Calculated properties

1. Nb2WS5Se in Cm: rVV10 wavenumber of the lowest-lying optical phonon at the Brillouin zone centre (negative if imaginary) 124.8 1/cm